DFT results

r2SCAN+rVV10, from the optical spectrum predicts that tetragonal Re₂CsP₂ (space group I4/mmm) has a Drude plasma energy ħω_p of 4.12 eV.